Calculations on the (0001) surface of Fe4Co3 (R-3m) (11.3 Å film) with r²SCAN+rVV10 yield an electron work function of 4.0 eV.